Compound, System, Theory, Remark, Result
CH3I* → CH3* + I* on N/Ti-terminated TiN(100), -, harmonic transition-state theory on RPBE//rev-vdW-DF2, -, "log10(k_rev/s⁻¹) at 300 °C, per site at unit coverages -3.5; log10 of the reactive sticking coefficient at 300 °C -6.6"
aqueous cleavage of the Si-H bond of Si(OSiH3)(SiH3)(OH)-H (a cluster model of silicon with oxygen) by HF, "extra explicit waters: 3, etchant: 1 M, mechanism: associative", ωB97M-V/C-PCM//B3LYP-D4, this method missed its lab check, "G(reactant complex) − G(separated reactants) at 25 °C 22.9 kJ/mol; G_rel of the 1st TS (Si–F formation with 3-fold H transfer, 25 °C, separated reactants as reference) 65.8 kJ/mol; ΔG of the adduct intermediate with respect to the separate reactants at 25 °C 17.7 kJ/mol; ΔG(TS2) vs. separated reactants (Si-H breaks, 3 H transfers, 25 °C) 76.4 kJ/mol; Gibbs energy ΔG of the post-reactive complex relative to the reactants at infinite separation (25 °C) -87.5 kJ/mol"
Hf(CH3NCH2)* → Hf* + CH3NCH2* on the Hf/N-terminated HfN(100) surface, -, optB88-vdW//rev-vdW-DF2, the same calculation in rev-vdW-DF2 missed its lab check; the program warned about an electronic state, activation energy (E_a) relative to the adsorbed reactant state 1.56 eV
gas-phase reaction cyclo[CH(SiCl3)CHCHCHCH] → cyclo[C(SiCl2)CHCHCHCH] + HCl, -, optB88-vdW//PBE0-D3(BJ), not checked against measurements, "heat of reaction, ΔH, at 298 K 269.9 kJ/mol"